DFT results

- Mg₂IrSi₂ in P4/mbm, (100) surface, 6.2 Å film: MS1 DOS within ~0.2 eV of EF 0.433 states/eV per atom
- Ba₂Pd₆GaAl in R-3, (11-20) surface, 6.6 Å film: HISS DOS within ~0.2 eV of EF 0.259 states/eV per atom
- dimolybdenum carbide in Pnnm, (010) surface, 7.8 Å film: r2SCAN+SOC DOS within ~0.2 eV of EF 0.774 states/eV per atom
- NbW₂ in Cmmm, (100) surface, 6.4 Å film: DFT (r2SCAN) DOS within ~0.2 eV of EF 1.058 states/eV per atom
- WFePt2 in P4/mmm, (110) surface, 5.8 Å film: hybrid DFT (HSE06) DOS within ~0.2 eV of EF 0.393 states/eV per atom, spin polarization around the Fermi energy -21.71 %, maximum local spin moment 3.556 Bohr magnetons
- W₃Mo₂Ge₂Si₈ in C2/m, (110) surface, 7.8 Å film: hybrid DFT (HSE06) DOS within ~0.2 eV of EF 0.296 states/eV per atom
- AgSn5 in Cmmm, (010) surface, 14.7 Å film: DFT (r2SCAN) (remark: doubtful) DOS within ~0.2 eV of EF 0.449 states/eV per atom
- NbAu₄ in I4/mmm, (001) surface, 10.2 Å film: r2SCAN+SOC DOS within ~0.2 eV of EF 0.455 states/eV per atom